First-principles data

r2SCAN+rVV10 predicts that K2CaCd2S4 [C2/m] has an electron density-of-states effective mass of 0.31 m0, a Nc at room temperature of 4.3e+18 cm⁻³, a ΔE to next CB of 1.27 eV, a hole effective mass mh* of 1.1 m0, a valence-band density-of-states effective mass of 2.6 m0 and an effective density of states for holes at room temperature of 1e+20 cm⁻³.